Computed values

Formula & System & Functional & Remark & Result \\
\hline
gaseous hydroxytrimethylsilane (SiMe3(OH)) & O atom (bonded to H and Si), isolated molecule & PBEsol ΔSCF on r²SCAN+rVV10 geometries & - & O 1s photoelectron peak position on a vacuum-referenced binding-energy scale calibrated with one experimental line 538.14 eV; oxygen 1s core-electron binding energy shift (ΔCEBE) from O bonded to 2 H in gaseous H$_2$O -1.76 eV \\
reaction Ru(EtCp)(dmpd)* + H* → Ru(EtCp)* + Hdmpd* on Ru(0001) precovered with 5.0 H per nm² & 1.59 nm² cell, Hdmpd: 2,4-dimethyl-1,3-pentadiene, dmpd: 2,4-dimethylpentadienyl & harmonic transition-state theory on optB88-vdW//rev-vdW-DF2 & the same calculation in rev-vdW-DF2 missed its lab check on clean surfaces' barriers; the barrier may be too high, as the path starts above the reactants' lowest state; the search may have missed a lower arrangement of the layer; the barrier may be too low, as DFT didn't follow the whole path; DFT didn't follow the whole path; may be too fast, as any rise to the separated fragments isn't counted & log10 of the forward rate constant in s⁻¹ at 200 °C, per site at unit coverages 0.6; log10 of the forward rate constant in s⁻¹ at 300 °C, per site at unit coverages 2.8; log10 of the forward rate constant in s⁻¹ at 400 °C, per site at unit coverages 4.3 \\